DFT (PBEsol) gives intermetallic AuCuIn in No. 216 (remark: without LO-TO splitting) a maximum zone-center phonon frequency (no LO-TO splitting) of 158 1/cm.

DFT (PBEsol) predicts that BaPb₂As₂ (barium lead arsenide) in No. 164 (remark: without LO-TO splitting) has a maximum zone-center phonon frequency (no LO-TO splitting) of 133 1/cm.

RPBE predicts that ordered Cd₀.₅Zn₀.₅S in No. 115 (under biaxial strain of +2.4% in the (001) plane) (remark: without LO-TO splitting) has a maximum zone-center phonon frequency (no LO-TO splitting) of 270 1/cm.

DFT (PBEsol) gives BeCdSSe in No. 156 (under biaxial strain of -2.4% in the (0001) plane) (remark: without LO-TO splitting) a maximum zone-center phonon frequency (no LO-TO splitting) of 519 1/cm.

DFT-LDA gives intermetallic HfAg₂In in No. 225 (remark: without LO-TO splitting) a maximum zone-center phonon frequency (no LO-TO splitting) of 143 1/cm.

PET-OMAD-S (machine-learned potential) predicts that AlBAs₂ in No. 160 (remark: without LO-TO splitting) has a maximum zone-center phonon frequency (no LO-TO splitting) of 622 1/cm.

DFT (PBEsol) gives KSnP (potassium tin phosphide) in No. 186 (remark: without LO-TO splitting) a maximum zone-center phonon frequency (no LO-TO splitting) of 311 1/cm.

DFT (PBEsol) predicts that HfSiC₂ in No. 115 (-1% [100] uniaxial strain) (remark: without LO-TO splitting) has a maximum zone-center phonon frequency (no LO-TO splitting) of 752 1/cm.